ZrCl4/NiSi(010) adsorption system, bare substrate, Pnma axes with b < a and b < c, non-dissociative adsorption, θ = 0.89 nm⁻²
functional: r2SCAN+rVV10
remark: the thin slab distorts; the surface is metastable, as it has a lower form; a bond of the surface opens
sum of the net atomic Bader charges over the adsorbate: -0.50 e
adsorption-induced work function change: 0.20 eV

bond scission of adsorbed CH3OH that gives CH3* and OH* on the Al-terminated (110) surface of Al3Ta
functional: RPBE//rev-vdW-DF2
remark: a structure isn't fully relaxed; the program warned about an electronic state
energy barrier for the surface reaction from the adsorbed initial state: 0.95 eV
ETS relative to the gas-phase reactant: 0.66 eV

amorphous InGaZnO_x (In/Ga/Zn molar ratio 2/1/1), O atom (bonded to 2 In and 2 Zn; 3.73 Å from the defect) at an O vacancy (charge 0; the missing O was bonded to 1 In, 1 Ga and 1 Zn; nearest metals Ga at 1.5 Å, In at 1.7 Å, Zn at 2.0 Å, Ga at 3.1 Å and Zn at 3.5 Å)
functional: r²SCAN
remark: such values missed their lab check; a learned potential made the glass
¹⁷O QCC (C_Q): 2.56 MHz
quadrupolar asymmetry parameter ηQ: 0.39

an SnS-type monolayer of SnSe, at -4% biaxial strain, uniform polarization reversal at fixed lattice
functional: HSE06 on r2SCAN+rVV10 geometries
remark: not checked against measurements; not at this method's own saddle
energy barrier ΔE for ferroelectric switching: 21.21 meV per 4-atom cell